DFT results

| compound | method | interface energy [J/m²] |
|---|---|---|
| PdTe2 on ZnTe(001) | DFT (r2SCAN) | 0.69 |
| AlN(0001) with a Ti2AlN overlayer | DFT (r2SCAN) | -0.83 |